Simulation summary

- GaN, point defect Mn_Ga, spin-3/2 center with charge +1, near-Cs symmetry: DD-PBE0 on HSE06 geometries integrated spin density summed over all Ga sites 0.11 electrons, integrated spin density summed over all Mn sites 2.99 electrons, integrated spin density summed over all N sites -0.10 electrons